## CaCuP<sub>2</sub>O<sub>7</sub> (P2<sub>1</sub>/c, no. 14)
r2SCAN and HSE06 results
electronic permittivity: 2.83
ionic permittivity: 4.82
refractive index: 1.68
birefringence: 0.059
reflectance below the gap: 0.065
electronic polarisability: 11.7 Å³ per formula unit